{"formula": "LiYZn4Ge4", "sg": "P4mm", "xc": "SevenNet-0 (machine-learned potential)", "volume [Å³ per atom]": 19.0}